the reaction Ni(CH3NC(CH3)NCH2)(Me-amd)* → Ni(Me-amd)* + CH3NC(CH3)NCH2* on Ni/Si-terminated NiSi(010) (axes b < a < c) (Me-amd: N,N'-dimethylacetamidinate) was studied in optB88-vdW//rev-vdW-DF2 (remark: the same calculation in rev-vdW-DF2 missed its lab check; the surface itself rearranges; the path may rise further; only an estimate, as no saddle converged), where its activation barrier from the adsorbed reactant equals 0.06 eV.